Computed values

With r²SCAN, we obtain for V$_{5}$Si (Cmmm) a bulk modulus of 183 GPa.

Calculations on PuBO3 (P21/m, no. 11) with r²SCAN yield a volume of 12.2 Å³ per atom.

Calculations on Ba$_{3}$Tl$_{4}$Sb$_{4}$ (Immm) with r²SCAN+rVV10 yield a plasma frequency of 2.39 eV, a rms Fermi velocity of 6.38 ×10⁵ m/s, a resistivity times mean free path of 59.1 ×10⁻¹⁶ Ω m², a lowest plasma frequency of 1.93 eV, a highest plasma frequency of 2.83 eV and a resistivity times mean free path along best axis of 45.9 ×10⁻¹⁶ Ω m².

With r²SCAN + SOC, we obtain for CaEuH$_{2}$I$_{2}$ (P4mm) a spin magnetisation of 0.56 T.

Calculations on Li4ZnAl3 (P-4m2) with r²SCAN yield a permittivity at 633 nm (ε1) of 17 and a permittivity at 633 nm (ε2) of 17.

Calculations on BaAg$_{2}$GeSe$_{2}$S$_{2}$ (C2) with r²SCAN+rVV10 yield a distance to the next valence band of 1.61 eV.

With r²SCAN, we obtain for Cu$_{4}$AuAl (C2/m) a colour CIELAB (L*) of 84, a colour CIELAB (a*) of 8, a colour CIELAB (b*) of 13 and a colour CIELAB (C*) of 15.

Calculations on AgPbInF$_{6}$ (P4$_{2}$nm) with r²SCAN yield an electron density of states mass of 1.1 m_e, an effective density of conduction states at 300 K of 3e+19 per cm³, a distance to the next conduction band of 0.16 eV, a hole mass of 7.5 m_e, a hole density of states mass of 21 m_e and an effective density of valence states at 300 K of 2.4e+21 per cm³.

With r²SCAN+rVV10, we obtain for KFeSe2 (C2/c) a mean Bader charge (K) of 0.83 e, a mean Bader charge (Fe) of 0.94 e and a mean Bader charge (Se) of -0.88 e.

Calculations on La$_{7}$Bi$_{3}$N$_{2}$ (I4/mmm) with r²SCAN+rVV10 yield an interband ε2 (3 eV) of 11 and an interband ε2 (5 eV) of 9.9.

Calculations on Pb$_{4}$GeS$_{5}$ (I4) with r²SCAN+rVV10 yield a mean Bader basin volume (Pb) of 24.2 Å³, a mean Bader basin volume (Ge) of 19.2 Å³ and a mean Bader basin volume (S) of 27.3 Å³.

With r²SCAN+rVV10, we obtain for Ba$_{4}$Cu (Cmce) a mean Bader basin volume (Ba) of 55.7 Å³ and a mean Bader basin volume (Cu) of 45.6 Å³.

With r²SCAN+rVV10, we obtain for Hg2NbCl5 (I4mm) a states at Fermi level with spin-orbit coupling of 0.24 per eV per atom.

Calculations on Sc$_{6}$P$_{5}$Se (C2/m) with r²SCAN yield a colour CIELAB (L*) of 69, a colour CIELAB (a*) of -2, a colour CIELAB (b*) of 1 and a colour CIELAB (C*) of 2.

With r²SCAN, we obtain for Ni2PdSe2 (I4/mmm) a magnetic moment of 0.00 μB per atom.

With HSE, we obtain for Na$_{2}$NbF$_{6}$ (P4$_{2}$/mnm) a calculated least direct gap of 2.43 eV.

Calculations on BaCu$_{4}$O$_{4}$ (P4/nbm) with r²SCAN+U yield a volume of 14.7 Å³ per atom.

Calculations on K7SrBi2B15O30 (R32) with r²SCAN yield a formation energy of -2.48 eV per atom.

With r²SCAN, we obtain for Pd$_{9}$CuAu$_{2}$ (P4/mmm) a calculated band gap with spin-orbit coupling of 0.00 eV.

Calculations on Sr3Cu2Cd2Sb4 (P-3m1) with r²SCAN + SOC yield a valence spin splitting of 0.00 meV, a valence spin splitting coefficient α of 0.00 eV Å, a conduction spin splitting of 0.00 meV and a conduction spin splitting coefficient α of 0.00 eV Å.

Calculations on Ti$_{3}$GaC (P4/mbm) with r²SCAN yield a permittivity at 633 nm (ε1) of 12 and a permittivity at 633 nm (ε2) of 21.

With r²SCAN, we obtain for Zr$_{4}$Ru$_{3}$Cu (Pmmm) a permittivity at 633 nm (ε1) of -2.6 and a permittivity at 633 nm (ε2) of 24.

Calculations on Pd6CuAg2 (Fmmm) with r²SCAN yield an interband ε2 (3 eV) of 9.5 and an interband ε2 (5 eV) of 5.1.

With r²SCAN+U+rVV10, we obtain for CuIBr (P2$_{1}$/c) a calculated band gap of 0.00 eV.

Calculations on Tl2Mn2AsS6 (C2/m) with HSE yield a calculated band gap of 0.00 eV.

With r²SCAN, we obtain for Sc$_{2}$Rh$_{2}$In (Immm) a field gradient Vzz (In) of 23.7 ×10²¹ V/m², a field gradient's asymmetry (In) of 0.62, a quadrupole coupling size (In) of 442 MHz and a highest NQR line (In) of 71.4 MHz.

With r²SCAN+U, we obtain for Ag2FeGaO4 (P-3m1) an energy above hull of 2 meV/atom and a density of 6.89 g/cm³.

With r²SCAN, we obtain for La$_{2}$RhAu$_{3}$Sn$_{4}$ (P-4m2) a plasma frequency of 4.19 eV, a rms Fermi velocity of 5.75 ×10⁵ m/s, a resistivity times mean free path of 17.0 ×10⁻¹⁶ Ω m², a lowest plasma frequency of 3.46 eV, a highest plasma frequency of 4.51 eV and a resistivity times mean free path along best axis of 14.9 ×10⁻¹⁶ Ω m².

Calculations on TaNi$_{9}$Sn$_{2}$ (P4/mmm) with r²SCAN yield a mean Bader basin volume (Ta) of 12.4 Å³, a mean Bader basin volume (Ni) of 11.8 Å³ and a mean Bader basin volume (Sn) of 14.9 Å³.

Calculations on Ag(O$_{2}$)F$_{2}$ (C2/m) with r²SCAN+rVV10 yield a mean Bader charge (Ag) of 1.26 e, a mean Bader charge (O) of 0.00 e and a mean Bader charge (F) of -0.63 e.

With r²SCAN, we obtain for HgCd$_{2}$O$_{3}$ (Imm2) an electrons per atom (filled shells, Hg 5d) of 9.9, a band centre from the Fermi level (filled shells, Hg 5d) of -5.16 eV, an electrons per atom (filled shells, Cd 4d) of 9.9, a band centre from the Fermi level (filled shells, Cd 4d) of -6.71 eV, an electrons per atom (filled shells, O 2p) of 5.3 and a band centre from the Fermi level (filled shells, O 2p) of -2.27 eV.

Calculations on Cr2(PO4)I (P21/c) with r²SCAN+U yield a mean Bader charge (Cr) of 1.45 e, a mean Bader charge (P) of 3.89 e, a mean Bader charge (O) of -1.54 e and a mean Bader charge (I) of -0.63 e.